zirconium (P6_3/mmc, No. 194), Li diffusion by exchange with a vacancy, on Zr's site, paired with a vacancy of Zr by r²SCAN (remark: not checked against measurements) -> migration barrier within the (001) plane 0.60 eV, upper bound on the barrier to 3D long-range migration, E_m 0.79 eV, highest transition-state energy among the impurity hops, referenced to the ground-state impurity–vacancy complex 0.60 eV, solute–vacancy binding energy (positive = attractive) 0.07 eV
Al3 Ni2 (P-3m1, No. 164), Y diffusion by exchange with a vacancy, on Ni's site, paired with a vacancy of Ni by RPBE on r2SCAN geometries (remark: not checked against measurements; activation energies built on it missed their lab check) -> migration barrier within the (001) plane 2.88 eV, upper bound on the barrier to 3D long-range migration, E_m 3.07 eV, highest transition-state energy among the impurity hops, referenced to the ground-state impurity–vacancy complex 2.88 eV
hafnium monocarbide (Fm-3m, No. 225), Ni interstitial migration by RPBE on r2SCAN geometries (remark: not checked against measurements) -> barrier to long-range 3D migration 1.15 eV, dissolution energy of Ni at the rate-limiting saddle point (reference: bulk nickel) 6.06 eV
cubic yttrium(III) oxide, vacancy-assisted diffusion of substitutional La on Y sites, path: the lowest for long-range travel, charge -3 by r²SCAN (remark: not checked against measurements) -> E_m 2.78 eV